reaction H2O2* + Cl* → OOH* + HCl* on Mo(110) precovered with 8.9 Cl per nm², lateral cell area: 1.12 nm²; rev-vdW-DF2 (remark: this method missed its lab check on clean surfaces' barriers; an adsorbed state may be short-lived; only a state on top of the layer, and a chemisorbed one may have been missed; the saddle has no imaginary mode on a rigid slab; the layer rearranges into a higher form than its reference, and a lower one may exist; a reactant or product has no intact minimum); activation barrier from the separately adsorbed reactants: 0.60 eV
3C-SiC (space group F-43m, #216), complex of an Al-on-Si substitution and a C vacancy, ground-state configuration in each charge state; r²SCAN (remark: not checked against measurements); relaxation volume (charge +1, Fermi level at the valence band top): 1.8 Å³; relaxation volume (charge +1, Fermi level at the conduction band bottom): 1.3 Å³; slope of the formation energy with tensile biaxial strain in the (001) plane (charge +1, Fermi level at the valence band top): -34 meV/%; slope of the formation energy with tensile strain under uniaxial stress along [110] (charge +1, Fermi level at the valence band top, minimum over orientations): -28 meV/%; slope of the formation energy with tensile strain under uniaxial stress along [110] (charge +1, Fermi level at the valence band top, maximum over orientations): -9 meV/%